Compound, Symmetry, Case, Functional, Surface formation energy [J/m^2]
AlTaB, "Cmcm, No. 63", "(001) surface, 6.2 Å film", DFT-PBEsol, 2.7
Zr4HfCN4, "Imm2, No. 44", "(010) surface, 9.1 Å film", DFT (r2SCAN), 1.6
NiMgO3, "R-3, No. 148", "(0001) surface, 9.0 Å film", hybrid DFT (HSE06), 0.8
CaBa, "P4/nmm, No. 129", "(100) surface, 9.3 Å film", DFT-PBEsol, 0.4